| Formula | Case | Functional | Remark | Result |
|---|---|---|---|---|
| pristine molybdenum (110) substrate | C atom (in C6H18HfN3; bonded to 3 H and N; C-N 1.47 Å; one of 5 alike) of the adsorbed product of the step Hf(NMe2)4 → Hf(NMe2)3* + NMe2*, adsorbate coverage of 0.89 per nm² | r2SCAN ΔSCF on r2SCAN+rVV10 geometries | its lab check passed, but had no case like this; the product may have lower forms | binding energy Eb of the carbon 1s level with respect to the Fermi energy after calibration to one experimental line 285.64 eV |
| 0.25 ML O(hcp)/Ru(0001)-(2×2) | C atom (in CH3Al; bonded to 3 H and Al) of reacted AlHMe2 (split into CH4Al (on O and Ru) and CH3 (on Ru)), adsorbate coverage of 0.99 per nm² | r2SCAN ΔSCF on r2SCAN+rVV10 geometries | its lab check passed, but had no case like this; other products may be lower; the hole is probably overscreened in this small cell | binding energy Eb of the carbon 1s level with respect to the Fermi energy after calibration to one experimental line 283.73 eV |
| bare Cu(111) | C atom (bonded to O and 2 C; one of 2 alike) of intact adsorbed acetylacetone (enol), coverage 1.14 per nm² | PBEsol ΔSCF on r2SCAN+rVV10 geometries | its lab check passed, but had no case like this | binding energy Eb of the carbon 1s level with respect to the Fermi energy after calibration to one experimental line 285.84 eV |
| clean Si(100)-p(2×2) with buckled dimers | C atom (bonded to 3 H and In; one of 3 alike) of intact adsorbed InMe3, adsorbate coverage of 0.85 per nm² | PBEsol ΔSCF on r2SCAN+rVV10 geometries | its lab check passed, but had no case like this; at best metastable, as a reacted form is lower | C 1s XPS peak position on a binding-energy scale zeroed at the adsorbate-free surface's vacuum level and calibrated with one measured line 287.39 eV |
| TiN(100) (clean surface) | C atom (bonded to O and Co) of intact adsorbed CoCp(CO)2, adsorbate coverage of 0.86 per nm² | r2SCAN ΔSCF on r2SCAN+rVV10 geometries | its lab check passed, but had no case like this; partly dissociated, with a bond stretched by over 18% | binding energy Eb of the carbon 1s level with respect to the Fermi energy after calibration to one experimental line 286.10 eV |
| amorphous InGaZnO4 with a surface OH density of 6.9 nm⁻² | C atom (bonded to 3 F and C; one of 2 alike) of intact adsorbed hexafluoroacetylacetone (enol), adsorbate coverage of 0.86 per nm² | HSE06 ΔSCF on r2SCAN+rVV10 geometries | its lab check passed, but had no case like this; one small patch, and a learned potential made the glass; the surface is metastable, as it has a lower form; at best metastable, as a reacted form is lower; a bond of the surface opens | C 1s XPS peak position on a binding-energy scale zeroed at the adsorbate-free surface's vacuum level and calibrated with one measured line 297.54 eV |
| amorphous Al2O3 with 7.2 F per nm² | C atom (bonded to 3 H and C; one of 2 alike) of intact adsorbed acetylacetone (enol), coverage 0.90 per nm² | r2SCAN ΔSCF on r2SCAN+rVV10 geometries | its lab check passed, but had no case like this; one small patch, and a learned potential made the glass; the surface is metastable, as it has a lower form | C 1s XPS peak position on a binding-energy scale zeroed at the adsorbate-free surface's vacuum level and calibrated with one measured line 291.59 eV |
| gaseous tetrakis(diethylamido)hafnium (Hf(NEt2)4) | C atom (bonded to 3 H and C; one of 8 alike), free gas-phase molecule | RPBE ΔSCF on r2SCAN+rVV10 geometries | its lab check passed, but lacked some of these elements | C 1s core ionization energy (vacuum-level reference, calibrated using one measured peak) 289.91 eV; C 1s chemical shift referenced to the carbon atom bonded to 4 H in the free CH4 molecule -0.93 eV |
| β-Si3N4(0001) (6.0 NH2/nm², 6.0 NH/nm²) | C atom (in C9H24HfN3; bonded to 3 H and N; C-N 1.45 Å) of the adsorbed product of the step N-H* + Hf(NEtMe)4 → N-Hf(NEtMe)3* + HNEtMe, adsorbate coverage of 0.67 per nm² | PBEsol ΔSCF on r2SCAN+rVV10 geometries | its lab check passed, but had no case like this; the product may have lower forms | C 1s XPS peak position on a binding-energy scale zeroed at the adsorbate-free surface's vacuum level and calibrated with one measured line 289.47 eV |
| amorphous SiO2 with 4.1 Si-CH3 per nm² | surface C atom (bonded to 3 H, and to C of the adsorbate; 1.6 Å above the adsorbate-free surface's top heavy atom) beside reacted EtCOOH (turned into C4H9O2 (with CH3 from the slab, on Si)), coverage 0.69 per nm² | r2SCAN ΔSCF on r2SCAN+rVV10 geometries | its lab check passed, but had no case like this; one small patch, and a learned potential made the glass; other products may be lower | C 1s XPS peak position on a binding-energy scale zeroed at the adsorbate-free surface's vacuum level and calibrated with one measured line 289.92 eV |
| amorphous HfO2 with 6.7 OH per nm² | C atom (in C8H25N4Zr; bonded to 3 H and N; one of 8 alike) of reacted Zr(NMe2)4 (turned into C8H25N4Zr (with H from the slab, on Hf and O)), coverage 0.84 per nm² | r2SCAN ΔSCF on r2SCAN+rVV10 geometries | its lab check passed, but had no case like this; one small patch, and a learned potential made the glass; other products may be lower | C 1s XPS peak position on a binding-energy scale zeroed at the adsorbate-free surface's vacuum level and calibrated with one measured line 290.40 eV |
| gaseous methoxytrimethylsilane (SiMe3(OMe)) | C atom (bonded to 3 H and Si; one of 3 alike), free gas-phase molecule | PBEsol ΔSCF on r2SCAN+rVV10 geometries | - | C 1s core ionization energy (vacuum-level reference, calibrated using one measured peak) 289.88 eV; C 1s chemical shift referenced to the carbon atom bonded to 4 H in the free CH4 molecule -0.96 eV |
| pristine rhodium (111) substrate | C atom (bonded to 3 H and C; one of 2 alike) of intact adsorbed Ru(EtCp)2, adsorbate coverage of 1.01 per nm² | PBEsol ΔSCF on r2SCAN+rVV10 geometries | its lab check passed, but had no case like this; partly dissociated, with a bond stretched by over 18% | binding energy Eb of the carbon 1s level with respect to the Fermi energy after calibration to one experimental line 284.26 eV |
| bixbyite (Ia-3) In2O3 with a hydroxylated (111) face carrying bridging OH at an areal density of 3.4 nm⁻² | C atom (in C9H24HfN3; bonded to 2 H, N and C; one of 3 alike) of the adsorbed product of the step O-H* + Hf(NEtMe)4 → O-Hf(NEtMe)3* + HNEtMe, adsorbate coverage of 0.56 per nm² | r2SCAN ΔSCF on r2SCAN+rVV10 geometries | its lab check passed, but had no case like this; the product may have lower forms | C 1s XPS peak position on a binding-energy scale zeroed at the adsorbate-free surface's vacuum level and calibrated with one measured line 289.38 eV |
| (2×2)-O_fcc/Ir(111) at θ_O = 0.25 | C atom (in C14H17Ru; bonded to 3 H and C) of the adsorbed product of the step Ru(EtCp)2 → C14H17Ru* + H* (Ru(EtCp)2 dissociates at a C-H bond of an ethyl's CH3), adsorbate coverage of 0.98 per nm² | PBEsol ΔSCF on r2SCAN+rVV10 geometries | its lab check passed, but had no case like this; the product may have lower forms | binding energy Eb of the carbon 1s level with respect to the Fermi energy after calibration to one experimental line 284.25 eV |
| bare CoSi2(111), ending in a Si-Co-Si trilayer | C atom (bonded to 3 H and C; one of 3 alike) of intact adsorbed tBuNH2, coverage 0.91 per nm² | PBEsol ΔSCF on r2SCAN+rVV10 geometries | its lab check passed, but had no case like this; the hole is probably overscreened in this small cell | binding energy Eb of the carbon 1s level with respect to the Fermi energy after calibration to one experimental line 284.97 eV |
| distorted form of the adsorbate-free c-TaN(100) surface | C atom (bonded to 3 H and C; one of 2 alike) of intact adsorbed iPrOH, adsorbate coverage of 0.65 per nm² | r2SCAN ΔSCF on r2SCAN+rVV10 geometries | its lab check passed, but had no case like this; the thin slab distorts; the surface is metastable, as it has a lower form; the slab is probably too thin, so it may be 0.4 eV off; the hole is probably overscreened in this small cell | binding energy Eb of the carbon 1s level with respect to the Fermi energy after calibration to one experimental line 286.35 eV |
| clean (001) face of TiSi2 in the C54 structure | C atom (bonded to 2 H and 2 C) of intact adsorbed EtCOOH, adsorbate coverage of 0.64 per nm² | RPBE ΔSCF on r2SCAN+rVV10 geometries | its lab check passed, but had no case like this; the thin slab distorts; the surface is metastable, as it has a lower form; a bond of the surface opens | binding energy Eb of the carbon 1s level with respect to the Fermi energy after calibration to one experimental line 285.68 eV |
| InP(110) (clean surface) | C atom (in C6H18HfN3; bonded to 3 H and N; one of 6 alike) of the adsorbed product of the step Hf(NMe2)4 → Hf(NMe2)3* + NMe2*, adsorbate coverage of 0.68 per nm² | r2SCAN ΔSCF on r2SCAN+rVV10 geometries | its lab check passed, but had no case like this; the product may have lower forms | C 1s XPS peak position on a binding-energy scale zeroed at the adsorbate-free surface's vacuum level and calibrated with one measured line 290.94 eV |
| gaseous triethylborane (BEt3) | C atom (bonded to 3 H and C; one of 3 alike), free gas-phase molecule | HSE06 ΔSCF on r2SCAN+rVV10 geometries | - | C 1s core ionization energy (vacuum-level reference, calibrated using one measured peak) 290.34 eV; C 1s chemical shift referenced to the carbon atom bonded to 4 H in the free CH4 molecule -0.50 eV |
| bare Co(0001) | C atom (in C2H5S; bonded to 2 H, C and S) of reacted EtSH (split into C2H5S (on Co) and H (on Co)), coverage 1.19 per nm² | PBEsol ΔSCF on r2SCAN+rVV10 geometries | its lab check passed, but had no case like this; other products may be lower | binding energy Eb of the carbon 1s level with respect to the Fermi energy after calibration to one experimental line 284.85 eV |
| gaseous dimethoxydimethylsilane (SiMe2(OMe)2) | C atom (bonded to 3 H and O; one of 2 alike), free gas-phase molecule | HSE06 ΔSCF on r2SCAN+rVV10 geometries | - | C 1s core ionization energy (vacuum-level reference, calibrated using one measured peak) 292.18 eV; C 1s chemical shift referenced to the carbon atom bonded to 4 H in the free CH4 molecule 1.34 eV |
| RuAl(110) (clean surface) | C atom (bonded to H and 2 C; one of 2 alike) of intact adsorbed Pt(MeCp)Me3, adsorbate coverage of 1.00 per nm² | PBEsol ΔSCF on r2SCAN+rVV10 geometries | its lab check passed, but had no case like this; partly dissociated, with a bond stretched by over 18%; at best metastable, as a reacted form is lower | binding energy Eb of the carbon 1s level with respect to the Fermi energy after calibration to one experimental line 283.65 eV |
| NiAl(110) (clean surface) | C atom (bonded to 2 O, and to Ni of the surface) of intact adsorbed CO2, adsorbate coverage of 1.08 per nm² | r2SCAN ΔSCF on r2SCAN+rVV10 geometries | its lab check passed, but had no case like this; at best metastable, as a reacted form is lower | binding energy Eb of the carbon 1s level with respect to the Fermi energy after calibration to one experimental line 286.68 eV |